Calculated properties

- monoclinic niobium trisulfide [No. 14]: r²SCAN+rVV10 electron mass within layers 0.44 m_e, electron density of states mass 1.2 m_e, effective density of conduction states at 300 K 3.5e+19 per cm³, distance to the next conduction band 0.00 eV, hole mass 2.2 m_e, hole mass within layers 2.5 m_e
- monoclinic copper technetium bromide (CuTcBr6) [No. 12]: r²SCAN+rVV10 electron mass within layers 9.8 m_e, electron density of states mass 9.7 m_e, effective density of conduction states at 300 K 7.6e+20 per cm³, distance to the next conduction band of its spin 0.00 eV, hole mass 2.7 m_e, hole mass within layers 1.9 m_e
- Ir(SH)S [P21/m]: r²SCAN+rVV10 electron mass within layers 0.42 m_e, electron density of states mass 1.0 m_e, effective density of conduction states at 300 K 2.5e+19 per cm³, distance to the next conduction band 0.38 eV, hole mass 1.0 m_e, hole mass within layers 0.93 m_e
- monoclinic sodium uranium bromide (NaUBr6) [No. 15]: r²SCAN+rVV10 electron mass within layers 25 m_e, electron density of states mass 20 m_e, effective density of conduction states at 300 K 2.3e+21 per cm³, distance to the next conduction band of its spin 0.01 eV, hole density of states mass 27 m_e, effective density of valence states at 300 K 3.5e+21 per cm³
- monoclinic Mg4NCl5 [No. 12]: r²SCAN+rVV10 electron mass within layers 0.35 m_e, electron density of states mass 0.36 m_e, effective density of conduction states at 300 K 5.5e+18 per cm³, distance to the next conduction band 1.52 eV, hole mass 1.2 m_e, hole mass within layers 0.82 m_e
- monoclinic Cu3Te2O6Cl2 [No. 12]: r²SCAN+rVV10 electron mass within layers 1.3 m_e, electron density of states mass 2.3 m_e, effective density of conduction states at 300 K 8.5e+19 per cm³, distance to the next conduction band of its spin 0.05 eV, hole mass 2.5 m_e, hole mass within layers 2.2 m_e
- TlVI4 [P-1]: r²SCAN+U+rVV10 electron mass within layers 0.85 m_e, electron density of states mass 2.9 m_e, effective density of conduction states at 300 K 1.2e+20 per cm³, distance to the next conduction band of its spin 1.10 eV, distance to the conduction bottom of the other spin 1.70 eV, hole mass 0.74 m_e
- monoclinic thallium bismuth chloride (Tl4BiCl7) [No. 12]: r²SCAN+rVV10 electron mass within layers 0.21 m_e, electron density of states mass 3.2 m_e, effective density of conduction states at 300 K 1.4e+20 per cm³, distance to the next conduction band 1.19 eV, hole mass 1.6 m_e, hole mass within layers 1.5 m_e
- triclinic V3SeI3Br4 [No. 1]: r²SCAN+U+rVV10 electron mass within layers 3.6 m_e, electron density of states mass 3.7 m_e, effective density of conduction states at 300 K 1.8e+20 per cm³, distance to the next conduction band of its spin 0.12 eV, distance to the conduction bottom of the other spin 1.36 eV, hole mass 1.6 m_e
- Hg2NpO4 [P-1]: r²SCAN+rVV10 electron mass within layers 3.5 m_e, electron density of states mass 7.5 m_e, effective density of conduction states at 300 K 5.2e+20 per cm³, distance to the next conduction band of its spin 0.03 eV, hole mass 0.96 m_e, hole mass within layers 0.82 m_e
- monoclinic CaB5O8(OH)·H2O [No. 14]: r²SCAN+rVV10 electron mass within layers 0.68 m_e, electron density of states mass 0.73 m_e, effective density of conduction states at 300 K 1.6e+19 per cm³, distance to the next conduction band 0.02 eV, hole mass 6.7 m_e, hole mass within layers 6.7 m_e
- monoclinic CdPuO8Te2 [No. 12]: r²SCAN+rVV10 electron mass within layers 5.5 m_e, electron density of states mass 9.7 m_e, effective density of conduction states at 300 K 7.5e+20 per cm³, distance to the next conduction band of its spin 0.22 eV, distance to the conduction bottom of the other spin 0.41 eV, hole mass 7.3 m_e
- monoclinic MnHClF2 [No. 11]: r²SCAN+U+rVV10 electron mass within layers 0.50 m_e, electron density of states mass 0.49 m_e, effective density of conduction states at 300 K 8.7e+18 per cm³, distance to the next conduction band of its spin 0.26 eV, hole mass 6.3 m_e, hole mass within layers 4.8 m_e
- As2O3 [P21]: r²SCAN+rVV10 electron mass within layers 1.0 m_e, electron density of states mass 1.8 m_e, effective density of conduction states at 300 K 5.9e+19 per cm³, distance to the next conduction band 0.23 eV, hole mass 1.6 m_e, hole mass within layers 1.3 m_e
- monoclinic V3SeBr7 [No. 8]: r²SCAN+U+rVV10 electron mass within layers 11 m_e, electron density of states mass 6.2 m_e, effective density of conduction states at 300 K 3.8e+20 per cm³, distance to the next conduction band of its spin 0.05 eV, distance to the conduction bottom of the other spin 1.12 eV, hole mass 4.3 m_e
- orthorhombic BaSeS [No. 63]: r²SCAN+rVV10 electron mass within layers 0.58 m_e, electron density of states mass 1.0 m_e, effective density of conduction states at 300 K 2.7e+19 per cm³, distance to the next conduction band 0.06 eV, hole mass 0.75 m_e, hole mass within layers 0.69 m_e
- monoclinic DyO2H2Br [No. 11]: r²SCAN+rVV10 electron mass within layers 1.2 m_e, electron density of states mass 1.1 m_e, effective density of conduction states at 300 K 2.8e+19 per cm³, distance to the next conduction band 0.71 eV, hole mass 1.5 m_e, hole mass within layers 1.1 m_e
- Ge3As2P [C2/m]: r²SCAN+rVV10 electron mass within layers 0.25 m_e, electron density of states mass 0.41 m_e, effective density of conduction states at 300 K 6.7e+18 per cm³, distance to the next conduction band 0.14 eV, hole mass 0.40 m_e, hole mass within layers 0.59 m_e
- triclinic C12H8N2O9P2VZn2 [No. 2]: r²SCAN+rVV10 electron mass within layers 4.5 m_e, electron density of states mass 5.9 m_e, effective density of conduction states at 300 K 3.6e+20 per cm³, distance to the next conduction band of its spin 0.13 eV, distance to the conduction bottom of the other spin 0.00 eV, hole density of states mass 14 m_e
- monoclinic CdGe5Br12 [No. 12]: r²SCAN+rVV10 electron mass within layers 0.32 m_e, electron density of states mass 0.99 m_e, effective density of conduction states at 300 K 2.5e+19 per cm³, distance to the next conduction band 0.41 eV, hole mass 2.2 m_e, hole mass within layers 2.7 m_e
- monoclinic Bi3SbTe6 [No. 11]: r²SCAN+rVV10 electron mass within layers 0.18 m_e, electron density of states mass 0.60 m_e, effective density of conduction states at 300 K 1.2e+19 per cm³, distance to the next conduction band 0.18 eV, hole mass 0.81 m_e, hole mass within layers 1.2 m_e
- C4H6CdO6 [P-1]: r²SCAN+rVV10 electron mass within layers 15 m_e, electron density of states mass 9.5 m_e, effective density of conduction states at 300 K 7.3e+20 per cm³, distance to the next conduction band 0.64 eV, hole mass 8.1 m_e, hole mass within layers 6.4 m_e
- triclinic C5H8NO8PSr2 [No. 2]: r²SCAN+rVV10 electron mass within layers 4.1 m_e, electron density of states mass 4.5 m_e, effective density of conduction states at 300 K 2.4e+20 per cm³, distance to the next conduction band 0.03 eV, hole mass 19 m_e, hole mass within layers 28 m_e
- triclinic C8H10Cd2N4O10S [No. 2]: r²SCAN+rVV10 electron mass within layers 5.7 m_e, electron density of states mass 6.7 m_e, effective density of conduction states at 300 K 4.4e+20 per cm³, distance to the next conduction band 0.00 eV, hole mass 19 m_e, hole mass within layers 13 m_e